| Crystal | System | Method | Remark | Hafnium partial atomic charge (IAO scheme, ground state) [e] |
|---|---|---|---|---|
| (100)-oriented orthorhombic HfO2 on amorphous SiO2 | Hf atom (bonded to 6 O at 2.04 to 2.28 Å; 0.9 Å into the orthorhombic HfO2 from the interface) in a stack | hybrid DFT (HSE06) | one small model of the interface | 1.65 |